DFT (PBEsol) predicts that Ru<sub>2</sub>NiPt<sub>8</sub>Au in Pmm2 ((2+2) SL) has a mean interatomic distance between gold and its 12 nearest neighbouring atoms of 2.804 Å.

DFT (r2SCAN) gives Pt2Ag5Au5 in Pmmm (1 + 1 superlattice) a mean interatomic distance between gold and its 12 nearest neighbouring atoms of 2.891 Å.

DFT (r2SCAN) predicts that AgAuCu<sub>4</sub> in C2/m ((2+2) SL) has a mean interatomic distance between gold and its 12 nearest neighbouring atoms of 2.694 Å and a mean interatomic distance between silver and its 12 nearest neighbouring atoms of 2.694 Å.